Simulation summary

[r²SCAN] gallium zinc oxide (amorphous, 1 Ga per 2 Zn), Ga atom (bonded to 4 O; 3.46 Å from the defect) at interstitial H (charge -1; as H on metal; nearest metals Zn at 1.6 Å, Zn at 1.7 Å, Ga at 2.7 Å, Zn at 3.0 Å and Ga at 3.5 Å) (remark: such values missed their lab check; a learned potential made the glass; usually not the lowest form at this charge; includes a lasting rearrangement of the glass; the sign means little, as η is near 1): NQCC C_Q for Ga-71 = -16.4 MHz, quadrupole asymmetry parameter η = 0.90